compound; space group; system; method; remark; result
cristobalite-like GeSe₂; No. 122; Wᵢ; DD-RSH-CAM; "a lower state may be missing; this method missed its lab check on levels"; PL band width W(300 K) for hole capture by the +1 state 0.26 eV
zinc-blende GeSi; No. 216; K(Ge); DD-RSH-CAM; not converged with the cell's size; PL band width W(300 K) for hole capture by the -1 state 0.20 eV